First-principles data

We ran MS-B86bl on LaZn2Sb [P4/mmm] and found that its calculated electronic band gap is 0.00 eV.
We ran mBEEF on SrCo2B2N [I4/mmm, no. 139] (at 5 gigapascals) and found that its calculated electronic band gap is 0.00 eV.
We ran r2SCAN+rVV10 on ordered MoS1.5Se0.5 [Pm, no. 6] (remark: without LO-TO splitting) and found that its top zone-centre optical mode is 455 1/cm.
When BaMgAl [I4/mmm, no. 139] is calculated with WC, the DOS near E_F (about ±0.2 eV) is 0.716 states/eV per atom.
When HfRuIrGa [F-43m, no. 216] (with the lattice vectors of TiRuIrGa) is calculated with PBEsol+SOC, the DOS near E_F (about ±0.2 eV) is 0.076 states/eV per atom.
When BaFe2C2 [I4/mmm, no. 139] ((001) plane strained biaxially by -3%) is calculated with revTPSS, the DOS near E_F (about ±0.2 eV) is 0.896 states/eV per atom.
When Sc4AuZn3 [P4/mmm, no. 123] is calculated with PET-MAD-S 1.6 (machine-learned potential), the minimum optical phonon frequency ω_min at the Γ point (imaginary modes negative) is 41.52 1/cm.
We ran rev-vdW-DF2 on NbSeS4 [C2/c, no. 15] and found that its DOS near E_F (about ±0.4 eV) is 0.350 states/eV per atom and its maximum phonon frequency at Γ (simulation cell) is 386.5 1/cm.